rev-vdW-DF2 gives C$_2$H$_2$(ad) → 2 CH(ad) on Si-terminated Mo$_3$Si(110), precovered with 11.8 N per nm² (1.35 nm² cell) (remark: not checked against measurements; the surface itself rearranges; the layer rearranges into a higher form than its reference, and a lower one may exist; the layer has a lower arrangement that the search missed; may include a further rebuilding of the surface) a ΔE of reaction with adsorbates at infinite separation of -0.66 eV. PBE0-D3(BJ) on r2SCAN+rVV10 geometries gives the reaction B-N + CH3OH → B-OCH3 + H-N of one molecule with one B-N bond in amorphous SiBCN with 8% H (modelled as Si28B24N54C8H10) (mean over 3 typical bonds) (remark: the same calculation in r2SCAN+rVV10 missed its lab check on reaction energies; the glass is a bond-switching model; this glass's gap and easiest reactions may be those of defects; many such bonds gave no path; at some sites the attacked bond doesn't fully break) a ΔE$_{rxn}$ (vs. free molecule + empty glass, negative = favourable) of -0.09 eV. PBE0-D3(BJ) on r2SCAN+rVV10 geometries predicts that the reaction Si-H + HBr → Si-Br + H2 of one molecule with one Si-H bond in amorphous Si$_{46}$N$_{32}$C$_{26}$H$_{28}$ (SiCN:H, [H] = 21 at.%) (at one 1.49 Å bond picked for a low transition state, with the attacked Si bonded to H at 1.49, N at 1.77, C at 2.01 and C at 2.08 Å, and the leaving H to 1 Si) (remark: the same calculation in r2SCAN+rVV10 missed its lab check on reaction energies; the glass is a bond-switching model; this glass's gap and easiest reactions may be those of defects; the molecule splits at another bond first) has an energy change on reaction (starting from the free gas and the empty glass, by-product lost to the gas phase, negative if energetically favoured) of -0.87 eV. r2SCAN+rVV10//rev-vdW-DF2 predicts that the dissociation of adsorbed CH$_3$OH into adsorbed CH$_2$OH and H on Rh(100) (remark: not checked against measurements) has a ΔE of reaction with adsorbates at infinite separation of -0.34 eV. rev-vdW-DF2 predicts that the reaction SiBrI2* → SiBrI* + I* on Si-terminated ZrSi2(021) (axes c < a < b) (remark: not checked against measurements) has a ΔE of reaction with adsorbates at infinite separation of -0.94 eV. RPBE//r2SCAN+rVV10 predicts that the etch step *HfF4 + HF(g) → *HfF4-F + H (on 1 O), where F is shared with Hf (HF splitting its H-F bond) on amorphous HfO2 with 6.7 F per nm² (at a site where one Hf atom starts bonded to O at 1.96, O at 2.03, O at 2.03, F at 2.16, F at 2.18, F at 2.25, F at 2.43 Å, 1.19 nm² cell) (remark: not checked against measurements; one patch of a glass that a learned potential made; one site of one small amorphous model; other bonds change too; the product isn't quite the equation's; the surface is metastable, as it has a lower form) has a reaction energy from the separated reactants to the product of -0.16 eV. rev-vdW-DF2//r2SCAN+rVV10 predicts that the etch step (*Ge)(*GeF)GeF2 + H(g) → (*GeF)GeHF2 + *Ge• (H• breaking the Ge-Ge back bond; once the site has reacted with 1 F2) on mono-F-terminated Ge(110), one F per top-layer Ge (1.36 nm² cell) (remark: not checked against measurements) has a reaction energy from the separated reactants to the product of -2.26 eV. r2SCAN+rVV10//rev-vdW-DF2 predicts that SiCHCH$_2$* → CH$_2$CH* + Si* on Al/Cu-terminated η2-CuAl(001) (axes b < c < a) (remark: not checked against measurements) has a ΔE of reaction with adsorbates at infinite separation of -0.06 eV.